crystal  symmetry  case  method  remark  result
GaN(0001), with three Cl for every four top Ga atoms  -  reaction Ga(CF3COO)* + Cl* + CF3COOH(g) → Ga(CF3COO)2* + HCl(g) at a top Ga atom (originally bonded to 3 N and 2 Cl), 1.05 nm² cell  rev-vdW-DF2//r2SCAN+rVV10  not checked against measurements; a state may be metastable; the polar slab has an unscreened field  reaction energy of the ligand's uptake 3.30 eV
bixbyite In2O3  Ia-3, no. 206  N-H pair (N_O–H_i), spin state with total moment 1 μB for defect charge +3 and 0 μB for defect charge +2, metastable form of the defect at charge +2  r²SCAN  it has rearranged away from the named sites; one charge is never the lowest (negative U); the pair isn't bound at some charges; this method missed its lab check  (2+/3+) CTL above the VBM 0.49 eV; (2+/3+) CTL below the CBM 1.18 eV
Si(001)-(2×1):H surface, apart from the reacting sites  -  reaction SiF4(g) → SiF3* + F* (dissociative adsorption) at neighbouring atoms of two dimers in one row (bare Si and bare Si), in-plane supercell area 2.36 nm²  transition-state theory on r2SCAN+rVV10  this method missed its lab check on barriers  base-10 logarithm of the per-site rate (s⁻¹, per free site) of barrier crossing from the gas at 1 Torr and 400 °C 0.1; base-10 logarithm of the per-site rate (s⁻¹, per free site) of barrier crossing from the gas at 1 Torr and 600 °C 0.7; base-10 logarithm of the per-site rate (s⁻¹, per free site) of barrier crossing from the gas at 1 Torr and 800 °C 1.1; base-10 logarithm of the per-site rate (s⁻¹, per free site) of barrier crossing from the gas at 1 Torr and 1000 °C 1.4; log10 k_ads→TS (k in s⁻¹) at 400 °C 8.3; log10 k_ads→TS (k in s⁻¹) at 600 °C 9.1
Sn-doped InAs (F-43m, 6.25% of As sites substituted, 1.1×10²¹ cm⁻³)  -  r2SCAN+rVV10-optimized lattice of the undoped material, ordered uncharged dopants  r²SCAN  not checked against measurements  change in the hole Fermi energy due to spin-orbit coupling (measured down from the valence band edge, rigid-band undoped host, same hole count) 0.102 eV
MoSi2  I4/mmm  cleavage through a sheet of Zr on Mo sites in the (001) plane, C11b structure, 2.44 Zr per nm² or 1 per 4 primitive cells of the plane, neutral cell, cut between atomic planes 1.33 Å apart, with Si outermost on both sides  r²SCAN  -  tensile stress across the cleavage plane when rigidly opened by 0.25 Å 25.9 GPa; tensile stress across the cleavage plane when rigidly opened by 0.45 Å 32.6 GPa; tensile stress across the cleavage plane when rigidly opened by 0.57 Å 33.4 GPa; tensile stress across the cleavage plane when rigidly opened by 0.65 Å 33.2 GPa; tensile stress across the cleavage plane when rigidly opened by 0.9 Å 29.8 GPa; tensile stress across the cleavage plane when rigidly opened by 1.4 Å 16.9 GPa
rutile SnO2  -  F-N pair (FO–NO), charge +1, spin 1/2, about C2v symmetry, nucleus: Sn with 5 O at 2.03 to 2.07 Å and 1 N at 2.15 Å, 2.15 Å from the atom with the most spin  HSE06  the isotropic part lacks core polarization  ¹¹⁹Sn isotropic hyperfine parameter 244 MHz; anisotropic ¹¹⁹Sn hyperfine coupling constant b (A∥ = a + 2b) 8.45 MHz
amorphous Si3N4 with 4.3 NH2 and 4.3 NH per nm²  -  C atom (in a molecule with no bond to the surface; bonded to 2 O and C) of intact adsorbed acetic acid, coverage 0.86 per nm²  r2SCAN+rVV10  one small patch, and a learned potential made the glass; the surface is metastable, as it has a lower form  d_min(C–O) 1.22 Å; largest bond length d(C–O) 1.32 Å; C–C bond length 1.51 Å; height along the surface normal, measured from the adsorbate-free slab's topmost heavy atom 0.3 Å
N2* on Ru(0001) bearing 3.1 pre-adsorbed N,N′-dimethylacetamidinate (Me-amd) ligands per nm²  -  1.59 nm² cell, Me-amd: N,N'-dimethylacetamidinate  r2SCAN+rVV10//rev-vdW-DF2  the same calculation in rev-vdW-DF2 missed its lab check on clean surfaces; the clean surface's cell may differ in width  change in adsorption energy relative to the clean surface (positive = weaker binding) -0.09 eV
amorphous In-Ga oxide (In:Ga = 1:5)  -  Ga atom (neighbours O at 1.86, 1.91, 1.93 and 1.98 Å; H at 1.80 Å; nearest metal Ga at 2.74 Å; 1.8 Å from the defect) at an O vacancy holding two H (charge +2; as one H on metal and a hydroxyl; the missing O was bonded to 1 In and 2 Ga; nearest metals Ga at 1.8 Å, Ga at 1.9 Å, In at 2.3 Å, Ga at 3.1 Å and Ga at 3.3 Å)  r²SCAN  not checked against measurements; a learned potential made the glass; without the cell's charged background, about 0.2 eV higher per unit of positive charge; with the core hole its sign may differ  initial-state contribution to the Ga 1s binding energy shift from the average over Ga atoms in the defect-free film 0.54 eV; initial-state contribution to the Ga 1s binding energy shift, referenced to the same atom with no defect present 0.43 eV
hydroxylated m-HfO2(-111) slab with 2.3 singly coordinated and 2.3 bridge-bonded OH groups per nm² of surface  -  C atom (in C9H23HfN3; bonded to 3 H and N; one of 3 alike) of the adsorbed product of the step O-Hf(NEtMe)3* + O → O-Hf(NEtMe)2(NMeCHMe)* + OH (earlier: Hf(NEtMe)4 binds at O-H and loses NEtMe as HNEtMe), adsorbate coverage of 0.76 per nm²  r2SCAN on r2SCAN+rVV10 geometries  the product may have lower forms  ground-state q_Bader(C) 0.21 e; q_Bader(C) with the core hole (hole charge included) -0.87 e; number of electrons gained by the adsorbate on core-hole formation from Bader analysis, which overestimates the charge transfer 0.17; highest minus lowest initial-state C 1s core-level shift (CLS) among like atoms 0.14 eV
InP (001) (2x4 mixed-dimer reconstruction, otherwise clean)  -  reaction H2(g) + Cl* → H* + HCl(g) (exchange with a surface group; the molecule's H atom bonds to the surface group's Cl atom, and the rest of the molecule stays on the surface) at a surface In atom, co-adsorbed H on an adjacent P, slab supercell with 2.77 nm² surface area per side  r2SCAN+rVV10  -  ZPE contribution to the surface reaction barrier E_a, referenced to the adsorbed reactant -0.01 eV; ZPE(TS) − ZPE(separated reactants) 0.05 eV; ΔZPE_ads before reaction 0.06 eV; difference in zero-point energy between the separated products and the separated reactants (products minus reactants) 0.04 eV
glassy Al3O3N  -  reaction Al-O + NH3 → Al-NH2 + H-O of one molecule with one Al-O bond, at one 1.78 Å bond picked for a low transition state and for a low product, with the attacked Al bonded to 4 O and 1 N, and the leaving O to 3 Al at angles of 131° and 134° to the bond, with the molecule beside it, before it reacts  r2SCAN+rVV10  a learned potential made the glass; other bonds change too  r(Al_attacked–O_leaving) 1.78 Å; d(Al–N) between the attacked atom and the N from the molecule 2.85 Å; distance of the transferred hydrogen atom from the molecule's nitrogen atom 1.03 Å; r(leaving O···transferred H) 2.31 Å